DFT results

1. tetragonal MgPd₂Ga₄ in P4₂/mnm, tetragonal: r2SCAN plasma frequency 4.82 eV, root-mean-square Fermi velocity 7.06 ×10⁵ m/s, ρλ 15.9 ×10⁻¹⁶ Ω m², minimum unscreened plasma frequency 4.80 eV, largest intraband plasma frequency 4.86 eV, figure of merit ρλ along the optimal transport axis 15.4 ×10⁻¹⁶ Ω m²
2. rhombohedral Ag₄Bi₃InS₈ in R3̄m, rhombohedral: r2SCAN ρλ along the worst axis 386 ×10⁻¹⁶ Ω m²
3. monoclinic Ag₄ZnIn₂ in C2/m, monoclinic: r2SCAN perceptual lightness L* 90, CIELAB red-green coordinate a* 1, b* value 1, chroma (C*_ab) 1
4. monoclinic Ca₄PdCu in C2/c, monoclinic: r2SCAN Ca-3d N(E_F) per eV per Ca atom 0.44, Pd-4d N(E_F) per eV per Pd atom 0.099, Cu-3d N(E_F) per eV per Cu atom 0.039
5. MnPd2Cu in Fm-3m: r²SCAN+SOC orbital contribution to the Mn magnetic moment with spins oriented along the a axis 0.007 μ_B, orbital contribution to the Pd magnetic moment with spins oriented along the a axis 0.010 μ_B
6. orthorhombic Cs₃TaS₄ in Pnma, orthorhombic: r²SCAN+rVV10 rate of change of the band gap with pressure -9.0 meV/GPa, calculated dE_g/d ln V 0.17 eV, calculated dE_g^dir/d ln V 0.11 eV, bulk modulus of elasticity 18.7 GPa
7. tetragonal PtAsBr in P4₂/mmc, tetragonal: r²SCAN+rVV10 formation energy -0.41 eV atom⁻¹
8. tetragonal MgTi₂Ir₂CuAl₂ in P4̄m2, tetragonal: r2SCAN plasma frequency 2.58 eV, root-mean-square Fermi velocity 2.69 ×10⁵ m/s, ρλ 21.2 ×10⁻¹⁶ Ω m², minimum unscreened plasma frequency 2.41 eV, largest intraband plasma frequency 2.90 eV, figure of merit ρλ along the optimal transport axis 16.6 ×10⁻¹⁶ Ω m²
9. double perovskite Ba₂ErNbO₆: r2SCAN density-of-states mass of conduction electrons 5.0 m_0, conduction band effective density of states N_c at 300 K 2.8e+20 cm⁻³, energy distance from the lowest conduction band to the next 0.00 eV, hole effective mass m_h* 2.2 m_0, DOS effective mass m*_DOS (holes) 7.2 m_0, effective DOS N_v (T = 300 K) 4.8e+20 cm⁻³
10. trigonal CaAg₈Bi₃ in P3m1, trigonal: r2SCAN ρλ along the worst axis 40.4 ×10⁻¹⁶ Ω m²
11. trigonal Zr₂Cu₄GaAl in P3̄m1, trigonal: r2SCAN Zr 4d orbital occupancy per atom 3.2, centre of gravity of the occupied Zr 4d states with respect to the Fermi energy -2.38 eV, Cu 3d orbital occupancy per atom 9.6, centre of gravity of the occupied Cu 3d states with respect to the Fermi energy -3.68 eV, Ga 4s orbital occupancy per atom 1.2, centre of gravity of the occupied Ga 4s states with respect to the Fermi energy -7.10 eV
12. rhombohedral Na₂SrAg₂Sb₂ in R3̄m, rhombohedral: r²SCAN+rVV10 density-of-states mass of conduction electrons 0.86 m_0, conduction band effective density of states N_c at 300 K 2e+19 cm⁻³, energy distance from the lowest conduction band to the next 0.69 eV, hole effective mass m_h* 0.21 m_0, DOS effective mass m*_DOS (holes) 1.1 m_0, effective DOS N_v (T = 300 K) 2.9e+19 cm⁻³